{"compound": "triclinic W2CuTbO8", "space_group": "No. 2", "system": "interstitial H", "method": "derived from HSE06, and from the study of a defect (r2SCAN, against HSE06's band edges, with one trapped carrier's self-interaction removed), and from the study of a defect (r2SCAN, against HSE06's band edges)", "remark": "4f levels left out", "formation energy of H⁺ at hydrogen's donor level [eV]": 1.47}
{"compound": "orthorhombic InSbO3", "space_group": "No. 33", "method": "DFT-HSE06", "computed least direct gap [eV]": 3.86}
{"compound": "rhombohedral Sn23Rh36Os", "space_group": "No. 146", "system": "spin-unpolarized", "method": "DFT-r2SCAN", "volume [Å³/atom]": 17.7}
{"compound": "tetragonal lithium aluminum disulfide (LiAlS2)", "space_group": "No. 122", "method": "DFT-HSE06", "computed band gap [eV]": 4.60}
{"compound": "monoclinic MgSr3Ge2O8", "space_group": "No. 15", "method": "DFT-r2SCAN", "energy of formation [eV/atom]": -2.70}
{"compound": "Gd2Hg", "space_group": "Pnma", "method": "r2SCAN+rVV10", "density [g/cm³]": 10.21, "energy above competing phases [meV/atom]": 21, "cohesive energy [eV/atom]": 3.52, "states at Fermi level [per eV per atom]": 0.58}
{"compound": "monoclinic Zr4N3", "space_group": "No. 12", "system": "(31-1)-oriented surface", "method": "DFT-r2SCAN", "remark": "on (31−1), nearest to Zr", "barrier to splitting adsorbed H2O in r2SCAN [eV]": 0.20, "transition-state energy for splitting H2O in r2SCAN [eV]": -0.531}
{"compound": "trigonal Sc2YN3", "space_group": "No. 164", "method": "r2SCAN+rVV10", "net moment [μB/atom]": 0.00}